Simulation summary

crystal & case & functional & remark & maximal single-atom displacement in the host sheet [Å] & total spin magnetic moment [μ_B] \\
\hline
one HF molecule on free-standing single-layer 1H-MoS$_2$ with two S atoms removed, one from each face, from the closest possible pair of sites & at the physisorption minimum & r2SCAN+rVV10 & the molecule can also react with the sheet & 0.01 & 0.00 \\